Formula; Case; Method; Remark; Reaction energy for uptake of the ligand [eV]
(01-12) facet of InF₃; reaction In(acnac)2* + F* + Hacnac(g) → In(acnac)3* + HF(g) (acnac = 4-iminopent-2-en-2-olate) at a top In atom (originally bonded to 6 F), 1.17 nm² cell; ωB97M-V//r2SCAN+rVV10; "not checked against measurements; a state may be metastable; crowded by its periodic images"; 0.46
bare NiO(100); reaction NiCl2* + PMe3(g) → NiCl2(PMe3)* at a top Ni atom (originally bonded to 5 O), 1.38 nm² cell; HSE06-D3(BJ)//r2SCAN+rVV10; not checked against measurements; -1.58
GaF3(01-12) with one added GaF3 unit; reaction Ga(PMe3)* + PMe3(g) → Ga(PMe3)2* at the added Ga atom (originally bonded to 6 F), 2.01 nm² cell; HSE06-D3(BJ)//r2SCAN+rVV10; "not checked against measurements; a state may be metastable"; -1.56
ScF₃(100) at its fivefold site; reaction Sc(NMe2)2* + F* + Ga(NMe2)3(g) → Sc(NMe2)3* + GaF(NMe2)2(g) at a top Sc atom (originally bonded to 5 F), 1.62 nm² cell; ωB97M-V//r2SCAN+rVV10; "not checked against measurements; a state may be metastable; includes a rearrangement of the surface"; 0.98
MgF2(110); reaction Mg* + F* + Hdmae(g) → Mg(dmae)* + HF(g) (dmae = 2-dimethylaminoethoxide) at a top Mg atom (originally bonded to 5 F), 1.58 nm² cell; r2SCAN+rVV10; not checked against measurements; -0.54
amorphous ZrF₄ (a-ZrF₄); reaction Zr(OCH3)3* + F* + CH3OH(g) → Zr(OCH3)4* + HF(g) at a top Zr atom (originally bonded to 6 F), 1.39 nm² cell; HSE06-D3(BJ)//r2SCAN+rVV10; "not checked against measurements; a state may be metastable; one site of one small amorphous model"; 0.73
β-Ga₂O₃ (010), clean surface; reaction GaCl3* + CH3CN(g) → GaCl3(CH3CN)* at a top Ga atom (originally bonded to 3 O), 1.37 nm² cell; HSE06-D3(BJ)//r2SCAN+rVV10; "not checked against measurements; a state may be metastable; the surface is metastable, as it has a lower form"; -0.28
LaCl3(10-10); reaction LaI* + Cl* + HI(g) → LaI2* + HCl(g) at a top La atom (originally bonded to 8 Cl), 1.96 nm² cell; ωB97M-V//r2SCAN+rVV10; not checked against measurements; -0.05
β-Si3N4(0001) with 6.0 F and 6.0 NH per nm²; reaction Si* + F* + SiBr4(g) → SiBr* + SiFBr3(g) at a top Si atom (originally bonded to 3 N and 1 F), 1.50 nm² cell; HSE06-D3(BJ)//r2SCAN+rVV10; not checked against measurements; 0.10
fluorine-passivated α-Al₂O₃(0001) with 10.2 fluorine atoms per nm²; reaction Al* + F* + H2O(g) → Al(OH)* + HF(g) at a top Al atom (originally bonded to 3 F and 3 O), in a rebuilt form of the surface, 1.37 nm² cell; ωB97M-V//r2SCAN+rVV10; "not checked against measurements; the surface has many rebuilt forms, and lower ones may exist"; -0.21
sixfold-coordinated site on the α-AlF₃ (01-12) surface; reaction Al(dmae)2* + F* + Hdmae(g) → Al(dmae)3* + HF(g) (dmae = 2-dimethylaminoethoxide) at a top Al atom (originally bonded to 6 F), 1.92 nm² cell; rev-vdW-DF2//r2SCAN+rVV10; "not checked against measurements; a state may be metastable; crowded by its periodic images"; 0.25
amorphous HfOF₂ (a-HfOF₂); reaction HfH* + F* + H2(g) → HfH2* + HF(g) at a top Hf atom (originally bonded to 6 F), 1.39 nm² cell; r2SCAN+rVV10; "not checked against measurements; one site of one small amorphous model"; 2.11
(-111) facet of HfF₄; reaction Hf(CH3)3* + F* + Al(CH3)3(g) → Hf(CH3)4* + AlF(CH3)2(g) at a top Hf atom (originally bonded to 6 F), 1.78 nm² cell; ωB97M-V//r2SCAN+rVV10; not checked against measurements; 1.03
GaN(0001), with three F for every four top Ga atoms; reaction Ga(OCH3)* + F* + CH3OH(g) → Ga(OCH3)2* + HF(g) at a top Ga atom (originally bonded to 3 N and 3 F), 1.40 nm² cell; r2SCAN+rVV10; "not checked against measurements; the polar slab has an unscreened field"; -0.16
(001) facet of SnF₄; reaction Sn(tfac)2* + F* + Htfac(g) → Sn(tfac)3* + HF(g) (tfac = trifluoroacetylacetonate) at a top Sn atom (originally bonded to 6 F), 1.65 nm² cell; r2SCAN+rVV10; "not checked against measurements; a state may be metastable; crowded by its periodic images"; 0.64
CoCl2(10-14) with one added CoCl2 unit; reaction Co* + Cl* + H2(g) → CoH* + HCl(g) at the added Co atom (originally bonded to 4 Cl), 1.49 nm² cell; r2SCAN+rVV10; not checked against measurements; 1.18
δ-phase ZnCl₂(100); reaction Zn* + Cl* + Htfac(g) → Zn(tfac)* + HCl(g) (tfac = trifluoroacetylacetonate) at a top Zn atom (originally bonded to 4 Cl), 1.82 nm² cell; r2SCAN+rVV10; not checked against measurements; 0.44
(001) facet of CuCl₂; reaction Cu* + Cl* + HNMe2(g) → Cu(NMe2)* + HCl(g) at a top Cu atom (originally bonded to 4 Cl), 1.67 nm² cell; rev-vdW-DF2//r2SCAN+rVV10; "not checked against measurements; a lower magnetic state may exist; its electronic state is in doubt"; 0.68
fluorinated monoclinic HfO2(-111), with 18.3 F per nm²; "reaction Hf* + pyridine(g) → Hf(py)* (py = pyridine) at a top Hf atom (originally bonded to 6 F; already out on the surface, 6.3 Å from its lattice site), in a rebuilt form of the surface, 1.31 nm² cell"; ωB97M-V//r2SCAN+rVV10; "not checked against measurements; the surface has many rebuilt forms, and lower ones may exist; the surface is metastable, as it has a lower form"; -1.80
(111) facet of SrF₂; reaction Sr(OiPr)* + F* + iPrOH(g) → Sr(OiPr)2* + HF(g) at a top Sr atom (originally bonded to 7 F), 1.29 nm² cell; RPBE//r2SCAN+rVV10; not checked against measurements; 1.20
β-PbF₂(111) surface; reaction Pb(py)* + pyridine(g) → Pb(py)2* (py = pyridine) at a top Pb atom (originally bonded to 7 F), 1.35 nm² cell; HSE06-D3(BJ)//r2SCAN+rVV10; "not checked against measurements; a state may be metastable; crowded by its periodic images"; -0.48
bare (110) surface of rutile SnO₂; reaction Sn(CF3COO)3* + CF3COOH(g) → Sn(CF3COO)4* + H* (on O) at a top Sn atom (originally bonded to 5 O), 1.29 nm² cell; r2SCAN+rVV10; "not checked against measurements; a state may be metastable; crowded by its periodic images; sensitive to the slab's thickness"; -0.54
(111) facet of BaF₂; reaction Ba* + NH3(g) → Ba(NH3)* at a top Ba atom (originally bonded to 7 F), 1.48 nm² cell; RPBE//r2SCAN+rVV10; not checked against measurements; -0.22
ZnF₂(110) with a single extra ZnF₂ formula unit; reaction Zn* + F* + Si(CH3)3(OCH3)(g) → Zn(OCH3)* + SiF(CH3)3(g) at the added Zn atom (originally bonded to 5 F), 1.65 nm² cell; r2SCAN+rVV10; not checked against measurements; -0.46
FeF₃(01-12) at its fivefold site; reaction FeCl* + F* + HCl(g) → FeCl2* + HF(g) at a top Fe atom (originally bonded to 5 F), 1.33 nm² cell; ωB97M-V//r2SCAN+rVV10; "not checked against measurements; a state may be metastable"; 0.17
(111) facet of CaF₂; reaction Ca* + TMEDA(g) → Ca(TMEDA)* (TMEDA = tetramethylethylenediamine) at a top Ca atom (originally bonded to 7 F), 1.52 nm² cell; rev-vdW-DF2//r2SCAN+rVV10; not checked against measurements; -0.79
YF3(010) with one added YF3 unit; reaction YCl2* + F* + SiCl4(g) → YCl3* + SiFCl3(g) at the added Y atom (originally bonded to 6 F), 1.66 nm² cell; HSE06-D3(BJ)//r2SCAN+rVV10; "not checked against measurements; a state may be metastable"; -0.29
fluorinated bixbyite Y2O3(111), with 3.1 F per nm²; reaction YI* + F* + HI(g) → YI2* + HF(g) at a top Y atom (originally bonded to 3 O and 3 F), 1.94 nm² cell; rev-vdW-DF2//r2SCAN+rVV10; "not checked against measurements; a state may be metastable"; 0.35
MnCl2(10-14); reaction Mn* + Cl* + CF3COOH(g) → Mn(CF3COO)* + HCl(g) at a top Mn atom (originally bonded to 5 Cl), 1.58 nm² cell; HSE06-D3(BJ)//r2SCAN+rVV10; not checked against measurements; 0.27
bare (110) surface of rutile TiO₂; reaction Ti(dmae)2* + Hdmae(g) → Ti(dmae)3* + H* (on O) (dmae = 2-dimethylaminoethoxide) at a top Ti atom (originally bonded to 5 O), 1.15 nm² cell; HSE06-D3(BJ)//r2SCAN+rVV10; "not checked against measurements; a state may be metastable; crowded by its periodic images; sensitive to the slab's thickness"; -1.48
NiCl2(10-14) with one added NiCl2 unit; reaction Ni* + Cl* + HNMe2(g) → Ni(NMe2)* + HCl(g) at the added Ni atom (originally bonded to 4 Cl), 1.44 nm² cell; rev-vdW-DF2//r2SCAN+rVV10; "not checked against measurements; its electronic state is in doubt"; 0.11